First-principles data

Compound; Symmetry; Case; Functional; Remark; Result
MnFeNi₆; P4/mmm; (001) in-plane biaxial strain of +2.4%; DFT (PBE); -; volume 11.5 Å³/atom
TiSi₂C₃; P3m1; -; DFT (PBEsol); -; "lattice constant a 3.147 Å; lattice constant c 15.64 Å; density 3.469 g/cm³; mean distance to the nearest neighbour 1.910 Å"
K₃TaNb₂O₉; Cm; (100) in-plane biaxial strain of +2%; HSE06@PBE; -; computed smallest direct gap 4.558 eV
Hf₂GeSiO₈; I4̄; (110) in-plane biaxial strain of +3%; DFT (PBE); doubtful; energy relative to the unstrained cell 19.55 meV/atom
LiBiTe₂; R3m; -; LAK; doubtful: it includes the strain energy of another functional's geometry; energy of formation -0.40 eV/atom
K2BiNbO6; Fm-3m; on the lattice of K2TaNbO6; DFT (PBEsol); -; "mean distance to the nearest neighbour 2.127 Å; mean distance from the Bi site to its 6 nearest neighbours 2.048 Å"
Hf2ZrS6; -; sheet, +1% biaxial strain in its plane; DFT (PBEsol); -; computed smallest direct gap 1.250 eV
TaNbMn2Ru4; R-3m; -; DFT (PBE); -; "density of states within about 0.2 eV of the Fermi level 0.751 states/eV per atom; spin polarisation near the Fermi level 71.30 %; largest spin moment on one atom 3.471 μB"
hcp Re; P6₃/mmc; -; EAM (force field); -; lowest optical phonon at the zone centre (negative if imaginary) 126.9 cm⁻¹
monoclinic ZrO₂; -; (001) in-plane biaxial strain of +2%; DFT (PBE); doubtful; hole mass (harmonic mean over directions) 2.381 m_e
RuIrCuAl; P4mm; -; SevenNet-l3i5 (machine-learned potential); -; energy of formation -0.18 eV/atom
Ca₃ZnF₈; Cmmm; -; GW (G0W0@PBE); -; computed smallest direct gap 8.422 eV